Computed values

[LDA] Pb2STe (R-3m, #166), (11-20) surface, thickness t = 6.7 Å (remark: doubtful: it includes the strain energy of another functional's geometry): surface formation energy = 0.70 J/m²
[PW91] β-NiH, (001) surface, thickness t = 9.3 Å (remark: doubtful: it includes the strain energy of another functional's geometry): surface formation energy = 1.22 J/m²
[PBE] In2BAs3 (P3m1, #156), (11-20) surface, thickness t = 4.1 Å: surface formation energy = 0.14 J/m²
[PET-OMat-S (machine-learned potential)] scandium niobium silicide ScNbSi2 (Pmn21, #31), (100) surface, thickness t = 5.5 Å: surface formation energy = 1.64 J/m²
[PET-OMAD-S (machine-learned potential)] GeSi2C2Sn (Cm, #8), (010) surface, thickness t = 3.4 Å: surface formation energy = 1.00 J/m²
[PBEsol] gallium aluminum antimonide Ga2AlSb3 (Imm2, #44), (010) surface, thickness t = 13.0 Å: surface formation energy = 0.54 J/m²
[PW91] MnP-type NiSi (Pnma), (100) surface, 12.7 Å film (remark: doubtful: it includes the strain energy of another functional's geometry): surface formation energy = 2.04 J/m²
[PBE] lanthanum manganese silicide LaMn2Si2 (I4/mmm, #139), (101) surface, thickness t = 3.8 Å: surface formation energy = 1.71 J/m²